First-principles data

Formula; Space group; Case; Functional; Remark; Transition level ε(+1/0) measured from the VBM [eV]; Transition level ε(+1/0) measured down from the CBM [eV]
Cu2HgGeSeS3; Cm, #8; Cu-site Mg; HSE06; further charges may be stable; 0.94; 0.00